DFT results

crystal & space group & method & remark & formation energy per atom [eV per atom] \\
\hline
RbSe3 & P-1 & DFT-r2SCAN & - & -0.62 \\
TaWS$_{2}$Te$_{2}$ & P$\bar{6}$m2 & DFT (LDA) & - & -0.65 \\
NbTi$_{2}$Te$_{2}$Se$_{4}$ & C2/m & SevenNet-0 (machine-learned potential) & doubtful: it includes the strain energy of another functional's geometry & -0.92 \\
BaCu$_{2}$Al intermetallic & P6$_{3}$/mmc & optPBE-vdW & doubtful: it includes the strain energy of another functional's geometry & -0.25 \\
BaSb$_{2}$P & C2/m & PET-OMAD-S (machine-learned potential) & - & -0.51 \\
cesium rubidium copper antimonide (Cs$_{3}$Rb$_{2}$CuSb$_{2}$) & R$\bar{3}$m & DFT (LDA) & doubtful: it includes the strain energy of another functional's geometry & -0.39 \\
lanthanum iridium nickel antimonide (La$_{2}$IrNi$_{4}$Sb$_{3}$) & P$\bar{4}$m2 & DFT-PBEsol & - & -0.58 \\
Cd$_{6}$S$_{5}$O & R3 & DFT-HSE06 & - & -0.77 \\